DFT results

optB86b-vdW gives Ag3RuS8 (P21/c) a volume per atom of 18 Å³ per atom.

r2SCAN predicts that NaCoH4 (P4/mmm) has a volume per atom of 8 Å³ per atom.

r2SCAN gives Hf5Nb3 (Pmmn) a volume per atom of 21 Å³ per atom.

r2SCAN predicts that HfGe2N4 (P2/m) has a volume per atom of 12 Å³ per atom.